Computed values

Calculations on Si: silicon with 3 H added, structure e30463 with r²SCAN yield an energy from the start of -0.15 eV.

Calculations on HfO2: polar orthorhombic HfO2 with 2 Si and 2 H added, and 2 Hf removed, structure 3d1727 with PBEsol yield an energy from the start of -2.37 eV.